Computed values

r²SCAN run on Cu2HgSnTe4 (space group I-42m), Cr substituting for Sn, 1 in 4 finished: energy of substitution = 0.42 eV
MS-B86bl run on Ge2Si5C (space group Amm2), oxygen-for-carbon substitution (O_C), 1 of 4 replaced finished: energy of substitution = -2.31 eV
TM run on ZB indium monoarsenide, carbon-for-arsenic substitution (C_As), 1 of 16 replaced (remark: doubtful: it includes the strain energy of another functional's geometry) finished: energy of substitution = 2.91 eV
LDA run on ScZr3Zn8 (space group P3m1), magnesium-for-zirconium substitution (Mg_Zr) (next to 12 Zn and 4 Zr), 1 of 9 replaced (remark: doubtful: it includes the strain energy of another functional's geometry) finished: energy of substitution = 0.53 eV